PBEsol predicts that tetragonal cesium barium chloride (CsBaCl3) in P4/mbm has a crystallographic density Dx of 3.242 g/cm³, a nearest-neighbor distance averaged over all atoms of 3.101 Å, an a of 8.032 Å, a length of lattice vector c of 5.980 Å and an average Ba-site bond length (6 nearest neighbors) of 2.994 Å.